Computed values

r²SCAN with HSE06 band edges + a hydrogenic model with r²SCAN's band mass run on tetragonal BaTiO3 (P4mm), Ta_Ti center (remark: the perfect host is probably unstable at 0 K; spin-orbit coupling matters here, and is left out; less sure for a partly filled d or f shell; the host's gap is unsure; this method missed its lab check) finished: E(0/+1) - E_VBM = 3.31 eV, E_CBM - E(0/+1) = 0.00 eV
r²SCAN+rVV10 run on freestanding (011)-oriented monoclinic Hf0.5Zr0.5O2 (P21/c) thin film with a thickness of 8 cation layers, alternating Hf/Zr layers, 1 substitution(s) of 2 F for one O per 38 Å² cell on each side (remark: not checked against measurements) finished: mean cation q_Bader (cation layer 1 from the higher-E_vac face) = 2.67 e, mean cation q_Bader (cation layer 2 from the higher-E_vac face) = 2.67 e, mean cation q_Bader (cation layer 3 from the higher-E_vac face) = 2.66 e, mean cation q_Bader (cation layer 4 from the higher-E_vac face) = 2.66 e, mean cation q_Bader (cation layer 5 from the higher-E_vac face) = 2.66 e, mean cation q_Bader (cation layer 6 from the higher-E_vac face) = 2.66 e
ωB97M-V/C-PCM//B3LYP-D4 run on the aqueous cleavage of the Si-Si bond of SiH(OH)-SiH2 in the ring SiH(OH)(SiH2)3 (a cluster model of amorphous silicon) by F⁻, 3 further explicit waters, etchant at 1 mol/L, associative path (remark: this method missed its lab check) finished: G_rel of the reactant complex (RC) at 25 °C, with the infinitely separated reactants set to zero = 20.4 kJ/mol, free energy of the Si–F bond-forming transition state TS1 relative to the isolated reactants at 25 °C = 32.1 kJ/mol, G_rel of the 1st intermediate (adduct, T = 25 °C, referenced to separated reactants) = 12.9 kJ/mol, Gibbs free energy of the second intermediate (bond cleaved, new group on the central atom) relative to the separated reactants at 25 °C = -20.0 kJ/mol, Gibbs free energy of TS3 (H transfer) relative to the separated reactants at 25 °C = -4.5 kJ/mol, Gibbs energy ΔG of the post-reactive complex relative to the reactants at infinite separation (25 °C) = -109.0 kJ/mol
ωB97M-V//r²SCAN+rVV10 run on Si2Cl6 on chlorinated monoclinic HfO2(-111) with 2.3 terminal and 6.9 bridging Cl per nm², not dissociated, surface concentration 0.76E14 cm-2 (remark: not checked against measurements) finished: adsorption energy (negative if bound) = -0.57 eV